First-principles data

crystal & case & theory & remark & result \\
\hline
Al0.75Sc0.25N (wurtzite), Y content 8.33% of cation sites & (0001) film at +3% biaxial strain, one quasi-random Al32Sc12Y4N48 cell & r2SCAN+rVV10 & - & crystal volume per cation-sublattice site 23.99 Å³; c/a 1.432; average internal structural parameter u 0.4134; in-plane film stress, averaged over the two in-plane directions (tensile > 0) 7.7 GPa \\
vacancy-compensated Gd-doped Pca2₁ ZrO2, Gd on 6.25% of cation sites and vacancies on 1.56% of O sites & stress-free, one quasi-random Zr30Gd2O63 cell, uniform polarization reversal with the polar and spacer layers swapping roles & r2SCAN+rVV10 & 4f levels left out & saddle-point volume per cation site 34.35 Å³; computed energy gap (at the transition state) 4.3 eV \\